DFT results

Experimentally, O2Si (amorphous) has an electron affinity of 0.9 eV (300 K, approximate). According to LDA, the (0001) surface of low quartz (O2Si) (5.5 Å thick) has an EA of 5.0 eV. At the SCAN level, a (11-20)-oriented MgO3Pb surface [R3c] (10.8 Å thick) shows an EA of 6.2 eV.